First-principles data

When AlInYN3 (P3m1, #156) is calculated with optB88-vdW, the lowest q = 0 optical phonon frequency ν_opt (minus sign if imaginary) is 100.7 cm-1. We ran DFT-PBE on Al2Ti (Fm-3m, #225) (keeping the PtAl2 lattice) and found that its lowest q = 0 optical phonon frequency ν_opt (minus sign if imaginary) is 287.7 cm-1. When HfSi3C4 (P3m1) is calculated with MACE-MPA-0 (machine-learned potential), the lowest q = 0 optical phonon frequency ν_opt (minus sign if imaginary) is 66.64 cm-1. We ran Buckingham (force field) on rutile TiO2 (P42/mnm) (+2.25% biaxial strain in the (001) plane, other dimensions held) and found that its lowest q = 0 optical phonon frequency ν_opt (minus sign if imaginary) is 179.1 cm-1. We ran SevenNet-0 (machine-learned potential) on ZnHgCdS3 (P3m1, #156) (-3.6% biaxial strain in (0001), no Poisson relaxation) and found that its lowest q = 0 optical phonon frequency ν_opt (minus sign if imaginary) is 25.54 cm-1. When ordered Ba0.5Sr0.5ZrO3 (P4/mmm, #123) is calculated with rigid-ion Morse (force field), the lowest q = 0 optical phonon frequency ν_opt (minus sign if imaginary) is 75.83 cm-1. We ran PET-OMAD-S (machine-learned potential) on Ti2LaKO6 (Amm2, #38) (+1% biaxial strain in (001), no Poisson relaxation) and found that its lowest q = 0 optical phonon frequency ν_opt (minus sign if imaginary) is -101.7 cm-1. When tetragonal TiBaO3 (P4mm, #99) ((001) in-plane biaxial strain of +1.5%) is calculated with rigid-ion Morse (force field) (remark: doubtful), the lowest q = 0 optical phonon frequency ν_opt (minus sign if imaginary) is 187.2 cm-1. We ran PET-MAD-S 1.6 (machine-learned potential) on AgCsO (I4/mmm, #139) and found that its lowest q = 0 optical phonon frequency ν_opt (minus sign if imaginary) is 32.91 cm-1. We ran DFT (LDA) on a sheet of Ga2TeSe (+4.5% uniaxial strain along a shortest lattice vector) and found that its lowest q = 0 optical phonon frequency ν_opt (minus sign if imaginary) is 47.21 cm-1. We ran DFT (LDA) on Al6Ni2Ru (P-3m1, #164) and found that its lowest q = 0 optical phonon frequency ν_opt (minus sign if imaginary) is 82.04 cm-1. We ran PET-OMat-S (machine-learned potential) on Ag3ClBr2 (P-6m2, #187) and found that its lowest q = 0 optical phonon frequency ν_opt (minus sign if imaginary) is -28.52 cm-1.